{"formula": "α-quartz SiO2(0001) surface with 9.7 geminal OH groups per nm²", "case": "etch step (*O)SiF3 + Cl2(g) → *OCl + SiClF3(g) (Cl2 breaking the last Si-O back bond; once the site has reacted with 1 HF), cell area 1.44 nm²", "xc": "rev-vdW-DF2//r2SCAN+rVV10", "remark": "r2SCAN+rVV10 missed its lab check on barriers; a lower path may exist", "reaction barrier measured from the adsorbed initial state [eV]": 2.75, "barrier height relative to the separated reactants [eV]": 2.56, "transition-state energy relative to the adsorbed products [eV]": 1.50, "max(E_later − E_earlier) over all pairs of states on the reaction pathway, desorption included [eV]": 2.75}